Formula	System	Method	Remark	no. of unpaired electrons for defect charge -3	no. of unpaired electrons for defect charge -4	Local magnetic moment on the Rh atom in charge state +3, within its PAW sphere [μ_B]	Local magnetic moment on the Rh atom in charge state +1, within its PAW sphere [μ_B]	Local magnetic moment on the Rh atom in charge state 0, within its PAW sphere [μ_B]	Local magnetic moment on the Rh atom in charge state -1, within its PAW sphere [μ_B]
trigonal yttrium oxide fluoride	Y-site Rh	DFT-r2SCAN	the spin is unsure	1	0.0	0.48	0.64	1.49	0.83